{"formula": "Al2Zn3Ge3As8", "sg": "#217", "xc": "HSE06 with spin-orbit coupling", "offset of the lowest direct bandgap above the fundamental bandgap (HSE06 hybrid functional with spin–orbit interaction) [eV]": 0.00, "HSE06 band gap reduction due to spin-orbit coupling [eV]": 0.10}
{"formula": "cubic boron phosphide", "xc": "HSE06 with spin-orbit coupling", "offset of the lowest direct bandgap above the fundamental bandgap (HSE06 hybrid functional with spin–orbit interaction) [eV]": 2.35, "HSE06 band gap reduction due to spin-orbit coupling [eV]": 0.02}
{"formula": "Cu2ZnSiSe4 (copper zinc silicon selenide)", "sg": "#82", "xc": "HSE06 with spin-orbit coupling", "offset of the lowest direct bandgap above the fundamental bandgap (HSE06 hybrid functional with spin–orbit interaction) [eV]": 0.00, "HSE06 band gap reduction due to spin-orbit coupling [eV]": 0.07}
{"formula": "AgNa2As", "sg": "#63", "xc": "HSE06 with spin-orbit coupling", "offset of the lowest direct bandgap above the fundamental bandgap (HSE06 hybrid functional with spin–orbit interaction) [eV]": 0.01, "HSE06 band gap reduction due to spin-orbit coupling [eV]": 0.02}